Sc₃PtGa₅ (P6̄2m), neutral Ga antisite on the Sc site (Ga(Sc)), 27-atom cell, chemical potentials of the pure elements by HSE06 hybrid DFT (remark: doubtful: it includes the strain energy of another functional's geometry) -> E_f 2.52 eV
ZrSnTe4 (Imma) by GGA-PBEsol (remark: without LO-TO splitting) -> highest Γ-point phonon frequency 198 cm^-1
La4SbTe2S (P2/m) by PET-MAD-S 1.6 (machine-learned potential) -> cell volume per atom 32.0 Å³/atom
Ag₄Cu₄PO₅ (C2), distant pair by GGA-PBEsol (remark: doubtful: the reference from which the result counts may be unsound) -> binding energy Eb of the defect pair (negative for attraction) 0.199 eV
SnZnSSe, Br substituting for Se in a sheet, 25% Br by HISS (remark: doubtful) -> ionization potential 5.47 eV
(010) Nb₅Cr surface (Cmmm), 6.7 Å slab by r2SCAN meta-GGA -> γ_surf 2.26 J/m^2
(010) Ni₂Cu surface (C2/c), 8.6 Å slab by HSE06 hybrid DFT -> calculated energy band gap 0.00 eV
Ca₅MnSe₆ (C2/m), neutral vacancy on the Ca sublattice (V(Ca)) (site 1 of 3), simulation box of 36 atoms by r2SCAN+rVV10 -> net magnetic moment of the simulation cell (spin only) 13 μB, highest spin magnetic moment among all atomic sites 4.457 μB
AuAsTe₄ (C2/m), neutral Te interstitial (Teᵢ), simulation box of 36 atoms by HSE06 hybrid DFT -> average DOS within approximately ±0.4 eV of the Fermi level 0.427 states/eV per atom
ordered ZrSnS₃.₅Se₀.₅ (P3m1) by rVV10 -> calculated largest gap near EF 0.578 eV, calculated gap between the highest occupied and lowest unoccupied levels 0.578 eV
UCu2P2 (P-3m1), (11-20) surface, 5.8 Å film by GGA-PBEsol (remark: doubtful) -> γ_surf 1.46 J/m^2
ordered Sn₀.₁₂₅Ge₀.₄₃₇₅Si₀.₄₃₇₅ (Pm), Sb-for-Sn substitution (Sb(Sn)) (next to 3 Ge and 1 Si), sublattice concentration 1/4 by DFT-LDA (remark: doubtful: it includes the strain energy of another functional's geometry) -> substitution energy E_sub 0.38 eV
V3Mn4Si (R-3m), Nb substituting for V (8-fold site), 1 in 12 by r2SCAN meta-GGA (remark: doubtful) -> average DOS within approximately ±0.4 eV of the Fermi level 0.417 states/eV per atom, spin polarization ratio near the Fermi energy -69.75 %, net magnetic moment of the simulation cell (spin only) 4.245 μB, highest spin magnetic moment among all atomic sites 1.472 μB
RaAs₃ (C2/m), Cs-for-Ra substitution (Cs(Ra)), sublattice concentration 1/8 by GGA-PBEsol -> substitution energy E_sub 1.34 eV
LiOH (P4/nmm), neutral O interstitial (Oᵢ), 48-atom cell, chemical potentials of the pure elements by GGA-PBEsol (remark: doubtful: it includes the strain energy of another functional's geometry) -> E_f 1.03 eV
Rb₂ThCl₂I₄ (C2/m) by DSH -> calculated largest gap near EF 5.384 eV, calculated gap between the highest occupied and lowest unoccupied levels 5.384 eV
LaCdInGaAl₄ (P4mm) by r2SCAN meta-GGA -> formation energy -0.18 eV atom⁻¹
W5Mo3 (R32) by HSE06 hybrid DFT -> calculated energy band gap 0.00 eV
CuInCrS₄ (Imma), neutral Cr interstitial (Crᵢ), 28-atom cell, chemical potentials of the pure elements by GGA-PBEsol -> E_f -1.18 eV
(0001) ScFe₆Ge₄ surface (R3̄m), 19.6 Å slab by r2SCAN+rVV10 (remark: not the ground state) -> calculated energy band gap 0.00 eV
Sc₆Sb₂As₃Te (C2/m), neutral vacancy on the Sc sublattice (V(Sc)) (next to 3 As, 1 Sb and 2 Te), 36-atom cell, chemical potentials of the pure elements by HSE06 hybrid DFT (remark: doubtful: it includes the strain energy of another functional's geometry) -> E_f 2.98 eV
ordered Ga₀.₆Al₀.₄P₀.₄Sb₀.₆ (Cm) by r2SCAN meta-GGA -> cell parameter a 13.77 Å, unit-cell parameter b 4.148 Å, lattice parameter c 10.14 Å, D_calc 4.552 g/cm3, average nearest-neighbor distance ⟨dNN⟩ 2.455 Å, β (conventional cell) 119.6 °
ordered ZnGe₀.₅Si₀.₅N₂ (Pm), neutral Ge antisite on the Zn site (Ge(Zn)) (4-fold site), 32-atom cell, chemical potentials of the pure elements by HSE06 hybrid DFT (remark: doubtful: it includes the strain energy of another functional's geometry) -> E_f 2.85 eV
(010) CuMoO₄-III surface, 4.8 Å slab by HSE06 hybrid DFT (remark: not the ground state) -> calculated energy band gap 3.18 eV
Nb3PdS6 (R-3), (11-20) surface, 11.6 Å film by GGA-PBEsol -> average DOS within approximately ±0.2 eV of the Fermi level 0.481 states/eV per atom
SrCaY4O8 (Amm2) by GGA-PBEsol -> B0 128 GPa
Fr₂ZnTe₂ (C2/c), neutral vacancy on the Te sublattice (V(Te)), simulation box of 30 atoms by HISS -> calculated largest gap near EF 1.888 eV, calculated gap between the highest occupied and lowest unoccupied levels 1.888 eV
MgTi₂Ir₂Co₂Al (P4̄m2), Zn-for-Al substitution (Zn(Al)), sublattice concentration 1/4 by N12 -> average DOS within approximately ±0.4 eV of the Fermi level 0.467 states/eV per atom, spin polarization ratio near the Fermi energy 34.85 %, net magnetic moment of the simulation cell (spin only) 2.969 μB, highest spin magnetic moment among all atomic sites 0.490 μB
B20 PtAl (P213), Mg substituting for Al, 1 in 16 by AM05 -> average DOS within approximately ±0.4 eV of the Fermi level 0.283 states/eV per atom
(100) Sc₂RuZn₄ surface (P4/nmm), 13.4 Å slab by r2SCAN meta-GGA -> average DOS within approximately ±0.2 eV of the Fermi level 0.264 states/eV per atom
TiCrC2 (P63/mmc), neutral C vacancy, 32-atom cell by GGA-PBEsol -> average DOS within approximately ±0.4 eV of the Fermi level 0.372 states/eV per atom
Hf₃O (R3̄c) by r2SCAN meta-GGA -> formation energy -1.51 eV atom⁻¹